DFT results

La2CuFeO6 [R-3]
functional: DFT-r2SCAN
E_form: -2.55 eV/atom

Sn5W8O22 [P63/m]
functional: r2SCAN+U
E_form: -1.84 eV/atom

cubic antiperovskite Mg3SbN
functional: r2SCAN+rVV10
E_form: -0.78 eV/atom

FeCoBe2 [P4/mmm]
functional: DFT-r2SCAN
E_form: -0.17 eV/atom

Ti2VO5 [Cmcm]
functional: r2SCAN+U
E_form: -3.02 eV/atom

Na2Al2TeS3 [C2]
functional: DFT-r2SCAN
E_form: -1.26 eV/atom

ZnIn2SnP4 [I-42m]
functional: r2SCAN+rVV10
E_form: -0.30 eV/atom

CaV3O8 [C2/m]
functional: r2SCAN+U
E_form: -2.62 eV/atom

Cu2Au5 [I4/mmm]
functional: DFT-r2SCAN
E_form: -0.04 eV/atom

magnesium tetraboride [Pnma]
functional: DFT-PBEsol
E_form: -0.14 eV/atom
expt.: formation enthalpy = -25.1 kcal/mol (298 K, high-temperature equilibrium)

Sb2TeBr [R-3m]
functional: r2SCAN+rVV10
E_form: -0.27 eV/atom

KCl5 [Cm]
functional: rev-vdW-DF2
E_form: -0.84 eV/atom

MgBeSi2P4 [I-4]
functional: r2SCAN+rVV10
E_form: -0.43 eV/atom

Sr2Sn3O8 [P63mc]
functional: DFT-r2SCAN
E_form: -2.21 eV/atom

Nb3Mn3C [Fd-3m], no spin
functional: DFT-r2SCAN
E_form: -0.10 eV/atom

CaCo2Ge2 [I4/mmm]
functional: DFT-r2SCAN
E_form: -0.41 eV/atom